First-principles data

ZrSe2I2 (C2/m, #12) | HSE06+D3 | calculated band gap Eg: 2.01 eV
PdAu2Sn6(1 0 0) slab (C2/m, #12), film 20.2 angstroms in thickness | HSE12s (remark: doubtful: it includes the strain energy of another functional's geometry) | surface formation energy: 0.65 J/m²
TbScGe (I4/mmm, #139) | DFT-PBEsol | V/N: 22.5 Å³/atom
BaAg2BSe4(1 0 0) slab (I-42m, #121), film 17.0 angstroms in thickness | DFT-PBEsol | density of states within about 0.2 eV of the Fermi energy: 0.374 states/eV per atom
Ba2V3O9 (P21, #4), Cl-on-O substitution (site 9 of 9), 1 out of 18 | DFT-r2SCAN | cell parameter a: 8.889 angstrom | unit-cell edge length b: 5.849 angstrom | lattice parameter c: 9.662 angstrom | mean dopant-site bond length (CN = 2): 2.494 angstrom | change in cell volume per atom: 7.082 %
Zr3VIn2C2 (P3m1, #156) | DFT-HSE06 (remark: doubtful: a missing or small moment may come from starting with too little spin, or none) | density of states within about 0.4 eV of the Fermi energy: 0.307 states/eV per atom
Cu2InSi (P21/m, #11) | MACE-MPA-0 (machine-learned potential) | V/N: 16.3 Å³/atom
RuRhNiAl3 (P4mm, #99) | WC | density of states within about 0.4 eV of the Fermi energy: 0.319 states/eV per atom
Pt7Ag2 (P-31m), (0001) surface, 13.8 Å film | DFT-r2SCAN | workfunction: 5.75 eV
Pb2VO2F5 (P-1, #2), Al-on-Pb substitution (site 1 of 2), 1 out of 8 | DFT-HSE06 | calculated maximum bandgap in the neighbourhood of the Fermi energy: 3.048 eV | calculated E_LUMO − E_HOMO: 3.048 eV | total magnetization of the cell: 1 μ_B | maximum site-projected spin moment: 0.794 μ_B
Cd9Al2Zn13O24 (Cm, #8), close dopant pair | DFT (LDA) | calculated E_LUMO − E_HOMO: 0.000 eV
MoAl2 (Cmcm), neutral Al-on-Mo antisite, 36-atom cell | DFT-PBEsol | density of states within about 0.4 eV of the Fermi energy: 0.267 states/eV per atom
ZrNb2WN4 (P3m1, #156), Hf-on-Nb substitution (site 1 of 2), 1 out of 8 | DFT-PBEsol | ΔE_sub: -1.05 eV
Li3Ba2NbN4(0 0 1) slab (C2/c, #15), film 4.8 angstroms in thickness | DFT-HSE06 | mean NN distance: 2.117 angstrom | geometric slab thickness excluding atomic radii: 3.790 angstrom | shortest interatomic distance: 1.918 angstrom
SrPSe3 (P21/c, #14), S-on-Se substitution (site 2 of 3), 1 out of 24 | RS-DDH | calculated maximum bandgap in the neighbourhood of the Fermi energy: 3.582 eV | calculated E_LUMO − E_HOMO: 3.582 eV
Au3Ag (Pmm2, #25), neutral Au on the Ag site, 32-atom host supercell | SCAN+rVV10 | R(589 nm): 69.82 % | real part of the complex refractive index at 589 nm: 1.033 | extinction coefficient k at 589 nm: 3.091 | real part of the complex refractive index at 193 nm: 1.440 | extinction coefficient k at 193 nm: 1.336